DFT results

* C [Fd-3m], W on C's site: r²SCAN (remark: the spin is unsure) W site-projected magnetic moment inside the PAW augmentation sphere, defect charge -1 0.81 μ_B
* HZO [P-1], W-for-Zr substitution (W_Zr), ordered phase of the alloy: r²SCAN (remark: the spin is unsure) W site-projected magnetic moment inside the PAW augmentation sphere, defect charge -1 0.97 μ_B
* zinc blende boron nitride, W-for-B substitution (W_B): r²SCAN (remark: the spin is unsure) W site-projected magnetic moment inside the PAW augmentation sphere, defect charge 0 0.86 μ_B
* CaF2 [Fm-3m], interstitial W: r²SCAN (remark: the spin is unsure; a lower state may be missing) W site-projected magnetic moment inside the PAW augmentation sphere, defect charge +3 0.86 μ_B, W site-projected magnetic moment inside the PAW augmentation sphere, defect charge +1 0.81 μ_B